First-principles data

[GGA-PBEsol] orthorhombic HfZr2VN2 (Amm2, no. 38), same cell size and shape as HfZr2TiN2: DOS near EF (about ±0.2 eV) = 0.526 states/eV per atom
[GGA-PBE] NiPbS2 (P-3m1): DOS near EF (about ±0.2 eV) = 0.563 states/eV per atom, ⟨vF⟩ = 4.453 10⁵ m/s
[PBE+D3(BJ)] orthorhombic Ir3Ni2Ge2Si3 (Cmmm, no. 65), same cell size and shape as Co3Ni2Ge2Si3: DOS near EF (about ±0.2 eV) = 0.377 states/eV per atom
[GGA-PBEsol] SrZrTe6, 2D form: DOS near EF (about ±0.2 eV) = 0.381 states/eV per atom